Compound  Symmetry  Case  Functional  Remark  Result
W2N  No. 141  vacancy-mediated migration of Ta, substitutional on the W site, paired with V_W  optB86b-vdW on r²SCAN geometries  not checked against measurements; may be off by 1 eV or more, as the host rearranges round the W vacancy; the host's order may not be its lowest  impurity–vacancy binding energy (positive if attractive) 0.73 eV
CH3CH(C)NCHCNCCH2 on the (111) surface of nickel  -  -  RPBE//rev-vdW-DF2  the same calculation in rev-vdW-DF2 missed its lab check  formation energy referenced to gas-phase CH4, NH3 and H2 12.35 eV
the reaction SiClI3* → SiClI2* + I* on Si-terminated Mo3Si(110)  -  -  rev-vdW-DF2  not checked against measurements  reaction energy E_rxn, non-interacting separate adsorbates -0.56 eV
*AlBrI3 → *AlI3 + *Br on the Al/Sc-terminated Al3Sc(111) facet  -  -  RPBE//rev-vdW-DF2  a lower path, on which other bonds change too, may exist  barrier height from the adsorbed reactant to the transition state 0.83 eV
rutile TiO2  No. 136  Si_O  r²SCAN  -  shortest Si–O separation, defect charge +6 1.62 Å; off-centre displacement of the Si atom at charge +6 1.68 Å; shortest Si–O separation, defect charge +3 1.69 Å; off-centre displacement of the Si atom at charge +3 1.59 Å
layered hexagonal (held flat) AlN with Sc on 25% of the cation sites  -  clamped to the wurtzite phase's (0001) plane at +3% biaxial strain, one quasi-random Al36Sc12N48 cell  HSE06 on r²SCAN+rVV10 geometries  this method missed its lab check  calculated VBM–CBM gap (counting any defect levels) 2.9 eV
Rh at an Ti site in a-Ti38B25N37  -  site average  PBEsol on r²SCAN geometries  not checked against measurements; a learned potential made the glass; sites were chosen for an easy hop of the host's atom  migration energy for exchange with a neighbouring Ti vacancy 1.44 eV
the reactant complex of the gas-phase ligand exchange NbCl5 + SiH3N(CH3)2 → Nb(N(CH3)2)Cl4 + SiH3Cl  -  singlet  r²SCAN-D4//ωB97X-D3(BJ)  not checked against measurements  relative enthalpy at 298 K (vs. separated reactants) -66.0 kJ/mol
hydroxylated monoclinic HfO2(-111) with terminal and bridging OH densities of 2.3 and 2.3 nm⁻² respectively  -  band of the O-H stretch of hydrogen-bonded OH bonded to two Hf (the higher in wavenumber of 2 such; one mode per cell) at the reacting site after the step O-H* + HfI4 → O-HfI3* + HI, slab model with a cell area of 1.3 nm²  PBEsol  such values missed their lab check in r2SCAN+rVV10; the product may have lower forms  wave number (harmonic) 3074 cm-1
clean (111) surface of bixbyite In2O3  -  ligand transfer O* + SiF4 → O-SiF3* + F*, which hands F to a top In atom (originally bonded to 5 O), in-plane supercell area: 1.78 nm2  ωB97M-V//r²SCAN+rVV10  not checked against measurements  adsorption energy of the reactant in the initial state, negative when bound -1.36 eV
substitutional Cl at a site 4.6 Å below the Mo(100) surface  -  -  r²SCAN+rVV10 on rescaled rev-vdW-DF2 geometries  the same calculation in rev-vdW-DF2 missed its lab check on pure metals  reaction energy for substituting Cl for Mo, consuming HCl(g) and yielding ½ H2(g) and Mo(s) 4.48 eV
solid-phase AsCl3  -  molecular crystal, P212121, Z = 4 (primitive cell)  r²SCAN-D4//rev-vdW-DF2  the same calculation in rev-vdW-DF2 missed its lab check on differences between like compounds; melting and decomposition are ignored  log10 VP (Pa, -75 °C) 0.9; log10 VP (Pa, -25 °C) 3.5; log10 VP (Pa, 25 °C) 5.2; temperature for a sublimation pressure of 1 Torr 219 K
low-density a-InGaZnO4 (ρ = 4.75 g/cm³)  -  O atom (bonded to 2 In and 1 Ga; 2.96 Å from the defect) at an O vacancy (charge +2; the missing O was bonded to 2 In and 1 Zn; nearest metals In at 2.5 Å, Zn at 2.6 Å, In at 2.7 Å, Ga at 3.3 Å and Ga at 3.6 Å)  HSE06 on r²SCAN geometries  such values missed their lab check; a learned potential made the glass; the structure isn't a minimum in HSE06; includes a lasting rearrangement of the glass  ¹⁷O NMR quadrupolar coupling parameter C_Q 5.30 MHz
1 ML H(fcc)/Ru(0001)  -  MoCl5 adsorbed, 1.01 nm² periodic slab model  transition-state theory on optB88-vdW//r²SCAN+rVV10  not checked against measurements; another reaction may be faster; crowded by its periodic images; the adsorbed molecule is an ion  activation energy for molecular desorption from the Arrhenius equation at 250 °C 0.67 eV; log10 of the rate constant for non-dissociative desorption in s⁻¹ at 150 °C 8.7; log10 of the rate constant for non-dissociative desorption in s⁻¹ at 250 °C 10.3; log10 of the rate constant for non-dissociative desorption in s⁻¹ at 350 °C 11.3; log10 of the rate constant for non-dissociative desorption in s⁻¹ at 450 °C 12.0
P42/nmc tetragonal Hf0.5Zr0.5O2, Be on 3.12% of cation sites, compensating O vacancies on 1.56% of O sites  -  fully relaxed Zr16Hf15BeO63 supercell, one special quasi-random structure  r²SCAN+rVV10  the tetragonal cell is distorted, and is tetragonal only on average; the cell is held, and may deform if free  average Z*_Born(Be) 2.02 e; average Z*_Born(Hf) 5.24 e; average Z*_Born(Zr) 5.34 e; average Z*_Born(O) -2.64 e
Al,Sc-codoped t-HfO2 (P42/nmc) with 6.25% Al and 6.25% Sc on the cation sublattice and 3.12% of O sites vacant for charge compensation  -  fully relaxed Hf28Al2Sc2O62 supercell, one special quasi-random structure  r²SCAN+rVV10  the tetragonal cell is distorted, and is tetragonal only on average  O effective coordination number 3.2; mean O bond length 2.100 Å
CHNH2* dissociation to NH2* + CH* on Si-terminated WSi2(112) (tetragonal phase)  -  -  rev-vdW-DF2  not checked against measurements; the surface itself rearranges  reaction energy E_rxn, non-interacting separate adsorbates -1.41 eV
α-Al2O3  No. 167  Y_Al, charge +1, spin 1/2, about C1 symmetry, nucleus: O with 4 Al at 1.87 to 2.01 Å, 2.49 Å from the atom with the most spin  r²SCAN on HSE06 geometries  -  integrated spin magnetization in the atom's Voronoi volume 0.108 electrons
reaction cyclo[CCHCHCHCH]* → CHCHCHCHC* on Si-terminated tetragonal MoSi2(112)  -  -  optB88-vdW//rev-vdW-DF2  not checked against measurements; the surface itself rearranges  reaction energy E_rxn, non-interacting separate adsorbates -0.37 eV
vapor-phase conversion of Ru(CO)3 into RuH2(CO)3 via H2 oxidative addition  -  -  ωB97X-D3(BJ)  -  product H-H distance (bond broken in the reaction) 2.20 Å; H–H Mayer bond order in the product (cleaved bond) 0.00; Ru-H distance (shorter new bond in the product) 1.54 Å; Ru-H Mayer bond order (shorter new bond in the product) 0.90; Ru-H distance (longer new bond in the product) 1.65 Å; Ru-H Mayer bond order (longer new bond in the product) 0.78
electron-induced heterolytic cleavage of gas-phase HI into the I cation and the H anion  -  -  B2GP-PLYP-D3(BJ)//ωB97X-D3(BJ)  not checked against measurements  thermodynamic energy threshold E_thr at 0 K 12.62 eV
clean (100) surface of TiN  -  reaction PhPO3H2 → C6H6O3P* + H* (by O-H scission, with the H going to the surface's N; PhPO3H2 = phenylphosphonic acid), surface cell area 1.16 nm², p = 10 Pa  transition-state theory on rev-vdW-DF2//r²SCAN+rVV10  this method missed its lab check on sticking probabilities; an upper limit; no saddle was found  log10 of net reaction events per site per second at 150 °C, disregarding competing reactions 4.3; log10 of net reaction events per site per second at 250 °C, disregarding competing reactions 4.3; log10 of net reaction events per site per second at 350 °C, disregarding competing reactions 4.2; log10 of net reaction events per site per second at 450 °C, disregarding competing reactions 2.7
TiO2:Ga,W (α-PbO2 type, 2 Ga_Ti + 1 W_Ti per 8 f.u.)  -  lowest-energy configuration found, zero stress, space group P1  r²SCAN+rVV10  not checked against measurements; the α-PbO2-type cell's phonons weren't tested  smallest lattice constant 4.537 Å; median cell edge length 4.896 Å; length of the longest unit-cell vector 5.518 Å; V/f.u. 30.64 Å^3; Δr_max from ideal atomic positions 0.15 Å
N-doped SiGe (F-43m, 8.7×10²⁰ cm⁻³, 3.7% of Ge sites substituted)  -  ordered alloy phase, neutral dopant superlattice, r2SCAN cell parameters of the undoped host, 3m symmetry at the dopant, SOC excluded  r²SCAN  not checked against measurements; another form is close in energy, and other methods may prefer it  total moment μ_tot per dopant 0.98 Bohr magnetons; N magnetic moment 0.07 Bohr magnetons; moment carried by the atoms neighbouring nitrogen 0.25 Bohr magnetons
a-SiO2  -  one Ne atom, at one cell's limiting aperture, a ring window of 7 Si and 7 O atoms, centered 2.05 Å from the closest atom of the undeformed glass, nearest contact Ne–O 2.49 Å  r²SCAN+rVV10  not checked against measurements; a learned potential made the glass  permeation barrier (highest point on the lowest-barrier path through the glass, relative to the free gas) 0.24 eV; ETS − E_min for diffusion (TS: highest point of the easiest path through the glass, min: lowest-energy site) 0.40 eV; permeation-barrier zero-point correction ΔE_ZPE 0.02 eV
CH3NH adsorbed on the Si-terminated NbSi2(10-12) surface  -  -  rev-vdW-DF2  -  total net Bader charge summed over the adsorbate atoms -0.70 e; work function change upon adsorption at one adsorbate per 1.53 nm² -0.47 eV; largest harmonic frequency of the adsorbed species 3343 cm-1
O-site N dopant in amorphous InGaZnO (In/Ga/Zn = 2/3/1)  -  O site, originally CN = 3 with r(O–Ga) = 1.85, 2.02 Å and r(O–In) = 2.09 Å, EC − EF = 0, w.r.t. ½N2 and ½O2  HISS  a learned potential made the glass; not checked against measurements, and a related check on crystals missed; one site in one model; includes a lasting rearrangement of the glass  defect formation energy E^f[X^q] for q = -1 3.66 eV
gas-phase reaction Te(NH2)2 → Te(NH2) + NH2  -  -  r²SCAN-D4//PBE0-D3(BJ)  not checked against measurements  BDE_298 215.4 kJ/mol
aqueous [Ga(HS)(H2O)5]²⁺  -  octahedral, singlet; ligand, in any protonation state: sulfide  B3LYP-D4/C-PCM with no outer waters  -  maximum harmonic vibrational wavenumber 3793 cm-1
β-phase Si3N4 (0001) surface with areal densities of 6.0 NH2/nm² and 6.0 NH/nm²  -  band of the bend of NH bonded to two Si (mixed with the wag of NH2 bonded to Si; the lower in wavenumber of 2 such; one mode per cell) at the reacting site after the step N-H* + MoCl5 → N-MoCl4* + HCl, slab model with a cell area of 1.5 nm²  rev-vdW-DF2  not checked against measurements; the product may have lower forms; less sure, as it couples to atoms that were held  surface-normal component of the infrared intensity per cell 1.5 km/mol
amorphous oxide with a metal composition of In:Ga:Zn = 4:2:3  -  O atom (bonded to 3 In and 1 Zn; 2.91 Å from the defect) at interstitial H (charge +1; as a hydroxyl; nearest metals Zn at 2.4 Å, Zn at 2.5 Å, Ga at 2.6 Å, In at 2.7 Å and In at 2.8 Å)  r²SCAN  not checked against measurements; a learned potential made the glass; without the cell's charged background, about 0.2 eV higher per unit of positive charge; with the core hole its sign may differ  initial-state ΔBE(O 1s) vs. the O mean in the defect-free film -0.08 eV; initial-state chemical shift of the O 1s XPS binding energy from the same atom's defect-free value 0.13 eV
SiClN(CH3)2* dissociation into SiN(CH3)2* and Cl* on the Si-terminated C49-TiSi2(021) surface (a < c < b)  -  -  optB88-vdW//rev-vdW-DF2  the same calculation in rev-vdW-DF2 missed its lab check  barrier height from the adsorbed reactant to the transition state 0.55 eV